Calculated properties

Q: What does r2SCAN+rVV10 give for the ligand transfer F* + Ga(CH3)3 → CH3* + GaF(CH3)2, which hands CH3 to a top Al atom (originally bonded to 4 F and 2 O) on amorphous AlOF (cell area 1.39 nm²) (remark: one site of one small amorphous model; the starting site has a lower form)?
A: The net Bader charge on the reacting Al atom at the saddle point is 2.59 e, the net Bader charge on the reacting F atom at the saddle point is -0.88 e, the net Bader charge on the reacting Ga atom at the saddle point is 1.40 e and the net Bader charge on the reacting C atom at the saddle point is -0.73 e.